## In₅Ni₂Zr (space group No. 139), (100) surface, 10.8 Å thick film
r2SCAN results
DOS within ~0.2 eV of EF: 0.516 states/eV per atom

## MgS₄Se₄Zn₇ (space group No. 1), neutral Se interstitial, 32-atom cell, chemical potentials of the pure elements
LDA results
remark: doubtful: it includes the strain energy of another functional's geometry
E_form: 1.7 eV

## Ga₆La₂Ni (space group No. 225), (110) surface, 6.2 Å thick film
MACE-MPA-0 (machine-learned potential) results
γ_surf: 0.9 J/m²

## Br₆Cs₂MnSr (space group No. 164), neutral missing Cs atom, cell size N_atoms = 30
r2SCAN+rVV10 results
net spin magnetisation per cell: 14 Bohr magnetons
largest local spin magnetic moment μ_spin: 4.409 Bohr magnetons

## omega-titanium, substitutional Re dopant (11-fold site), site fraction 1/36
PET-MAD-S 1.6 (machine-learned potential) results
substitution energy E_sub: -0.5 eV

## Hf₂O₈TiZr (space group No. 111)
r2SCAN+D3(BJ) results
calculated largest energy gap near the Fermi level: 3.912 eV
calculated HOMO-LUMO gap: 3.912 eV

## Pd15AuIn4 (space group P4/mmm), neutral Au-on-In antisite (site 2 of 2), 40-atom cell
SG4 results
DOS within ~0.4 eV of EF: 0.913 states/eV per atom

## MgInVCl6 (space group P312), neutral Cl vacancy, 27-atom cell
r2SCAN results
average outward relaxation of the first-neighbor shell around the defect: 0.350 Å
greatest distance moved by any host atom: 0.561 Å